Simulation summary

When Mo3SiAs3 in P63/m is calculated with r2SCAN+rVV10, the density is 6.67 g/cm³, the energy above competing phases is 127 meV/atom, the cohesive energy is 4.80 eV/atom and the states at Fermi level is 0.40 per eV per atom.